DFT results

Crystal & Space group & Case & Method & Result \\
\hline
monoclinic SrCaGeS$_4$ & P2$_1$/m & free holes & r²SCAN+SOC & thermopower S with 1e+18 carriers/cm³ at 900 K 695 μV/K; thermopower S with 1e+19 carriers/cm³ at 900 K 496 μV/K; thermopower S with 1e+20 carriers/cm³ at 900 K 300 μV/K; thermopower S with 1e+21 carriers/cm³ at 900 K 111 μV/K \\
chalcopyrite AgAlSe2 & I-42d & - & r²SCAN & wavenumber of the most intense Raman band 174 cm-1; Raman peak area percent (strongest line) 56; Raman efficiency of the strongest peak 1200 ×10⁻⁹ per cm per sr; total Raman scattering efficiency 2100 ×10⁻⁹ per cm per sr; average electronic dielectric constant 6.11 \\
GdZnPO & R-3m & - & r²SCAN & average Gd vibrational frequency ω$_{av}$ 129 cm-1; average Zn vibrational frequency ω$_{av}$ 146 cm-1; average P vibrational frequency ω$_{av}$ 280 cm-1; average O vibrational frequency ω$_{av}$ 378 cm-1 \\
cubic ordered ZnTe$_{0.75}$Se$_{0.25}$ & P-43m & free holes & HSE06+SOC & maximum power factor divided by relaxation time at 300 K 5.8 ×10¹⁰ W/(m K² s); maximum power factor divided by relaxation time at 600 K 17 ×10¹⁰ W/(m K² s); maximum power factor divided by relaxation time at 900 K 33 ×10¹⁰ W/(m K² s) \\
triclinic Bi$_4$MgO$_8$ & P-1 & - & r²SCAN & conduction-band Fröhlich electron–phonon coupling constant 2.12; E$_b$ (electron polaron) 102 meV; polaronic electron mass 1.2 m_0; hole Fröhlich parameter α$_h$ 2.75; binding energy of the hole polaron 134 meV; m* (hole polaron) 2.5 m_0 \\
BiNiO(AsO4) & P-1 & - & r²SCAN+U & root-mean-square displacement of Bi along one axis at 0 K 0.031 Å; root-mean-square displacement of Ni along one axis at 0 K 0.040 Å; root-mean-square displacement of As along one axis at 0 K 0.035 Å; root-mean-square displacement of O along one axis at 0 K 0.058 Å \\
orthorhombic Ca$_2$AgSbS$_4$ & Fmm2 & - & r²SCAN & refractive index for light polarized along the a axis 2.878; refractive index for light polarized along the b axis 2.939; n (E ∥ c) 2.679 \\
orthorhombic Na$_2$ZnSi$_2$O$_6$ & Fdd2 & - & r²SCAN & maximum polar-mode LO frequency ω$_{LO}$ 1093 cm-1 \\